First-principles data

| Compound | Symmetry | Theory | Magnetic moment [μB per atom] |
|---|---|---|---|
| Cr2BPS6 | P21/m | PBE | 0.00 |